DFT results

* Cu$_5$In [P-62m], Sn$_\text{In}$, on 1 of 6 sublattice sites: PET-OMAD-S (machine-learned potential) substitution energy -0.1 eV
* La$_2$Pt$_3$NiSi$_4$ [C222], As$_\text{Si}$ (site 2 of 3), on 1 of 12 sublattice sites: r²SCAN+SOC (remark: doubtful: it includes the strain energy of another functional's geometry) substitution energy 0.5 eV
* Hf5TiN6 [P-6m2], Sn substituting for Ti, 1 in 4: HSE06 hybrid DFT substitution energy 6.9 eV
* HfSn3S2Se6 [Pm], Cl substituting for S (next to 3 Sn), 1 in 8: rev-vdW-DF2 substitution energy -1.1 eV